Calculated properties

a Ge dangling bond (backed by three Ge) with added H near the interface of nitrided GeO2 on Ge(001), 0.9 Å into the Ge from interface 2 by HSE06 (remark: one site in one model; a lower structure may be missing; not checked against measurements) => E$_{bind}$ (E$_F$ at Ge VBM, relative to interstitial H at 7.2 Å depth in Ge, positive = bound) 1.84 eV, energy gained on trapping H from an interstitial site 7.2 Å deep in the Ge with E$_F$ at Ge midgap 1.91 eV, E$_{bind}$ w.r.t. interstitial H lying 7.2 Å into the Ge (ε$_F$ = E$_{CBM}$ of Ge, positive if exothermic) 1.27 eV